Calculated properties

HSE06 on r²SCAN+rVV10 geometries run on rock salt AlN with In on 16.7% of the cation sites and Y on 16.7% of the cation sites, stress-free, one quasi-random Al32In8Y8N48 cell (remark: not checked against measurements) finished: highest filled level relative to the wurtzite phase's (aligned at the anions) = 0.62 eV, lowest empty level relative to the wurtzite phase's (aligned at the anions) = 0.77 eV
r²SCAN run on zinc-blende cadmium telluride, tellurium divacancy (VTe–VTe), charge +2, atom: Cd with 1 Cd at 2.76 Å and 2 Te at 3.01 Å, part of the defect finished: Bader charge of Cd (ground state) = 0.25 e, change in the Bader charge of Cd (from the perfect crystal) = -0.35 e
optB88-vdW//rev-vdW-DF2 run on the reaction CH3OH* → CH3O* + H* on Ru(10-15) precovered with 1.8 (EtCp) per nm², 1.69 nm² cell (remark: the same calculation in rev-vdW-DF2 missed its lab check on clean surfaces' barriers; the clean surface's cell may differ in width) finished: energy of the transition state less that on the clean surface, both relative to the gas = 0.30 eV
r²SCAN on HSE06 geometries run on 4H-SiC (P63mc), Mg on Si's site next to P on C's site, 4H polytype, charge +2, spin 3/2, on the quasi-cubic site of C and the quasi-cubic site of Si, about C3v symmetry, nucleus: Si with 4 C at 1.85 to 1.88 Å, 1.85 Å from the atom with the most spin, mean of 6 alike finished: net spin on the atom (in its Voronoi cell) = -0.001 electrons
PBEsol on HSE06 geometries run on hexagonal gallium(III) nitride, As atom occupying a N lattice site neighboring a Fe atom occupying a Ga lattice site (AsN–FeGa), charge +2, spin 5/2, about Cs symmetry, nucleus: Ga with 4 N at 1.95 to 1.96 Å, 5.81 Å from the atom with the most spin (remark: a state with opposed spins is lower; not HSE06's ground state; not a gapped ground state in this method) finished: quadrupole coupling eQVzz/h of ⁶⁹Ga = 3.48 MHz, net spin on the atom (in its Voronoi cell) = 0.000 electrons
r²SCAN+rVV10 run on clean α-Al2O3(0001) surface, gain peak (mostly the umbrella of CH3 bonded to Si; the higher in wavenumber of 2 such) in the infrared difference spectrum (after less before, reacting groups only, field normal to the surface, 20 cm-1 line width) of the step SiMe3Cl → SiMe3* + Cl*, cell area 1.4 nm² (remark: such values missed their lab check in r2SCAN+rVV10; other bonds also changed, which the equation doesn't show; the product may have lower forms) finished: harmonic wavenumber = 1277 cm-1
r²SCAN on HSE06 geometries run on zincite (zinc(II) oxide), Ag atom occupying a Zn lattice site neighboring a N atom occupying an O lattice site (AgZn–NO), charge -1, spin 1/2, about C3v symmetry, nucleus: O with 4 Zn at 1.98 Å, 5.41 Å from the atom with the most spin (remark: in a test radical the isotropic part was over 25% off the all-electron value) finished: isotropic ¹⁷O hyperfine coupling a = -2.24 MHz, axial ¹⁷O hyperfine coupling b (A∥ = a + 2b) = -0.23 MHz
r²SCAN run on gallia (R-3c), corundum-type, [0001] tensile loading, remaining stresses kept at zero (remark: past the first instability in r2SCAN) finished: distance between the Ga-O neighbours that the load stretches most (at 12.5% tensile strain) = 2.149 Å, distance between the Ga-O neighbours that the load stretches most (at 15% tensile strain) = 2.177 Å, distance between the Ga-O neighbours that the load stretches most (at 17.5% tensile strain) = 2.213 Å, distance between the Ga-O neighbours that the load stretches most (at 20% tensile strain) = 2.294 Å, distance between the Ga-O neighbours that the load stretches most (at 21.2% tensile strain) = 2.331 Å, distance between the Ga-O neighbours that the load stretches most (at 22.5% tensile strain) = 2.411 Å
r²SCAN+rVV10 run on adsorbate-free Ir(111), C atom (in C8H20N2Si; bonded to N and 3 C; C-N 1.51 Å, C-C 1.52 to 1.53 Å) of reacted SiH2(NHtBu)2 (split into C8H20N2Si (on Ir) and 2 × H (on Ir)), θ = 0.63 nm⁻² (remark: other products may be lower) finished: height above the adsorbate-free surface's top heavy atom = 3.4 Å
DD-RSH-CAM run on antimonselite (antimony(III) selenide), interstitial C atom (C_{i}) finished: distance from the C atom to its nearest neighbour, Se (charge +4) = 1.78 Å, distance from the C atom to its nearest neighbour, Se (charge +2) = 1.97 Å, distance from the C atom to its nearest neighbour, Se (charge -2) = 1.91 Å
HSE06 run on ordered Hf0.5Zr0.5O2 (Pc), C atom occupying an O lattice site neighboring a Sr atom occupying a Hf lattice site (CO–SrHf), ordered alloy, lowest-energy configuration for each charge state (remark: not checked against measurements) finished: lowest principal value of the elastic dipole (positive if it expands the crystal) (charge -2, Fermi level at the valence band top) = 16.2 eV, middle principal value of the elastic dipole (positive if it expands the crystal) (charge -2, Fermi level at the valence band top) = 22.5 eV, highest principal value of the elastic dipole (positive if it expands the crystal) (charge -2, Fermi level at the valence band top) = 34.7 eV
HSE06 run on regular O site near the HfO2/Si(001) interface, 0.0 Å into the Si from interface 1, the upper (001) face of Si against HfO2, total charge +1, reaction: H in a bond of the channel → H on the interface's O (remark: one path at one site in one model; an end point may not be fully relaxed; the products have a lower arrangement; not checked against measurements) finished: reverse barrier = 0.81 eV
r²SCAN+rVV10//rev-vdW-DF2 run on the reaction TiCl* → Ti* + Cl* on Al-terminated Al3Ti(110) precovered with 5.7 Al(CH3) per nm², 1.4 nm² cell (remark: the same calculation in rev-vdW-DF2 missed its lab check on clean surfaces' barriers; the layer has a lower arrangement that the search missed; the search may have missed a lower arrangement of the layer; no saddle, and the path may rise further) finished: energy of the proposed path's top above the adsorbed reactant = 1.04 eV
RPBE on rescaled rev-vdW-DF2 geometries run on atomic P on the Nb(110) surface, 1.6 P atoms/nm², most stable site (remark: the same calculation in rev-vdW-DF2 missed its lab check on pure metals) finished: adsorption energy (P taken from gaseous PH3 minus 3/2 H2, negative if exothermic) = -1.90 eV
PBEsol ΔSCF on r²SCAN+rVV10 geometries run on amorphous HfO2 with 6.7 F per nm², surface O atom (bonded to O and 3 Hf; 4.7 Å below the adsorbate-free surface's top heavy atom; one of 2 alike) beside reacted F2 (split into 2 × F (on Hf)), coverage 0.84 per nm² (remark: its lab check passed, but had no case like this; one small patch, and a learned potential made the glass; the surface is metastable, as it has a lower form; other products may be lower; less sure, as electrons probably drifted into a level that the hole pulls down) finished: core-level O 1s binding energy (from the vacuum level of the adsorbate-free surface, calibrated to one measured line) = 538.15 eV, core-level O 1s binding-energy shift (relative to the substrate's own line) = 2.37 eV
optB88-vdW on rev-vdW-DF2 geometries run on bare Al(111) substrate, ordered monolayer of the carboxylic acid C5H10O2 (R-COOH → RCOO* + ½ H2, R = butyl), 4.84 molecules/nm², 1 per cell (remark: not checked against measurements; noisy by about 0.05 eV) finished: work function of the uncoated surface = 4.26 eV